Computed values

DD-RSH-CAM predicts that Sb on Al's site in Al7BN8 in Cm (an ordered alloy, on the 4b site with 4 N neighbours at a mean 1.90 Å) (remark: a charge may not be stable) has a transition level above valence band (+2/+1) of 3.38 eV, a transition level below conduction band (+2/+1) of 2.54 eV, a transition level above valence band (+1/0) of 3.41 eV and a transition level below conduction band (+1/0) of 2.51 eV.

DD-r²SCAN gives a Si_Al center in AlN (aluminum nitride) (lowest-energy structure taken separately for each charge) (remark: not checked against measurements) a transition level above valence band (+1/-1) of 6.16 eV, a pressure coefficient of the transition level's height above the valence band (+1/-1) of 21 meV/GPa and a pressure coefficient of the transition level's depth below the conduction band (+1/-1) of 23 meV/GPa.

HSE06 gives Se on O's site in rutile TiO2 in P42/mnm (remark: the host's gap is unsure) a transition level above valence band (+4/0) of 2.49 eV and a transition level below conduction band (+4/0) of 0.92 eV.

HSE06 predicts that interstitial H in zinc-blende AlAs in F-43m (in its lowest form at each charge) (remark: not checked against measurements) has a transition level above valence band (+1/-1) of 1.04 eV, a pressure coefficient of the transition level's height above the valence band (+1/-1) of -32 meV/GPa and a pressure coefficient of the transition level's depth below the conduction band (+1/-1) of 12 meV/GPa.

HSE06 gives (Mn_WV_S) pair in suspended monolayer 2H-WS2 (remark: such values missed their lab check) a transition level above valence band (-1/-2) of 2.65 eV, a transition level below conduction band (-1/-2) of -0.29 eV and a transition level relative to the vacuum level (-1/-2) of -3.46 eV.

HSE06 gives nitrogen incorporated in place of oxygen in an amorphous oxide of In, Ga and Zn in the atomic ratio 3:2:1 (on a threefold-coordinated O site with In neighbors at 2.08, 2.13 and 2.27 Å in the pristine host) (remark: a learned potential made the glass; not checked against measurements, and a related check on crystals missed; one site in one model) a transition level above valence band (+1/-1) of 1.64 eV.

HISS predicts that a La_Hf center in m-hafnia (spin state with total moment 3 μB for defect charge +2 and 2 μB for defect charge +1) (remark: the same atoms are lower as another defect; the host itself traps this carrier about as well; this method missed its lab check) has a transition level above valence band (+2/+1) of 0.75 eV and a transition level below conduction band (+2/+1) of 5.83 eV.

DD-RSH-CAM gives a Pd_i center in B-tantala (remark: a lower state may be missing; less sure for a partly filled d or f shell; a charge may not be stable; this method missed its lab check) a transition level above valence band (+4/+3) of 2.20 eV, a transition level below conduction band (+4/+3) of 3.45 eV, a transition level above valence band (+3/+2) of 2.36 eV and a transition level below conduction band (+3/+2) of 3.29 eV.

HISS predicts that Hg on Ga's site in wurtzite GaN in P63mc (net spin 1 μB at charge 0 and 0 μB at charge -1) (remark: this method missed its lab check) has a transition level above valence band (0/-1) of 1.00 eV and a transition level below conduction band (0/-1) of 3.05 eV. Measurements on GaN (wurtzite, P63mc) find a defect level above the valence band of 0.8 eV (for Hg, acceptor, Ga site) and a defect level above the valence band of 0.41 eV (for Hg, acceptor, Ga site).

r²SCAN with HSE06 band edges gives a Mo_i center in HfSiO4 (hafnium orthosilicate) in I4_1/amd, tetragonal (remark: a lower state may be missing; less sure for a partly filled d or f shell; the host's gap may be too narrow) a transition level above valence band (-2/-4) of 6.29 eV and a transition level below conduction band (-2/-4) of 0.95 eV.

r²SCAN with HSE06 band edges gives a Ru_i center in c-boron nitride (remark: a lower state may be missing; not converged with the cell's size; less sure for a partly filled d or f shell; the host's gap may be too narrow) a transition level above valence band (0/-1) of 4.92 eV, a transition level below conduction band (0/-1) of 0.87 eV, a transition level above valence band (-1/-2) of 5.42 eV and a transition level below conduction band (-1/-2) of 0.37 eV.

DD-r²SCAN predicts that the (H_i–H_i) defect complex in 4H-silicon carbide (lowest-energy structure taken separately for each charge) (remark: the pair may not be bound; not checked against measurements) has a transition level above valence band (0/-2) of 2.90 eV, a pressure coefficient of the transition level's height above the valence band (0/-2) of 4 meV/GPa and a pressure coefficient of the transition level's depth below the conduction band (0/-2) of -1 meV/GPa.